Within rSCAN, wurtzite CdS (space group P63mc) (+1% biaxial strain in the (10-10) plane) is found to have a hole mass (harmonic mean over directions) of 0.392 m_e. Experimentally, unstrained CdS (P63mc) has a hole mass of 0.8 m_e (density-of-states).
TiCuB (space group P-3m1) (+3% biaxial strain in the (0001) plane, other dimensions held) was studied in DFT (r2SCAN), where its energy relative to the unstrained cell equals 23.82 meV/atom and its mean in-plane stress, positive in tension equals 10.54 GPa.
Within MACE-MPA-0 (machine-learned potential), SrTaB4 (space group P6/mmm, hexagonal) is found to have an elastic constant C44 of 151.6 GPa, a Poisson's ratio (Hill average) of 0.172, a longitudinal speed of sound in a polycrystal of 6.937 km/s, a transverse speed of sound in a polycrystal of 4.368 km/s and an elastic Debye temperature of 649.5 K.
PbZn5S5Se (space group P3m1) was studied in PET-OMAD-S (machine-learned potential) (remark: without LO-TO splitting), where its highest zone-center phonon frequency equals 343 cm-1.